{"formula": "diamond cubic Si", "sg": "Fd-3m", "case": "pair made of Pt on a lattice site and S on a lattice site, most stable geometry for each charge state", "xc": "DD-r²SCAN", "ΔV_rel (q = +2, E_F = E_V) [Å^3]": -3.5, "relaxation volume (charge state +2, electron reservoir at the CBM) [Å^3]": -8.9, "change in formation energy per unit tensile biaxial strain in the (001) plane for charge state +2 with the Fermi level at the valence band maximum [meV/%]": 27, "dE_f/dε for uniaxial stress ∥ [110] (ε > 0 in tension, q = +2, E_F = E_VBM, min. over orientations) [meV/%]": -52, "max ∂E_form/∂ε for [110] uniaxial stress, tension positive, maximum taken over orientations, charge state q = +2, ε_F = VBM [meV/%]": 78}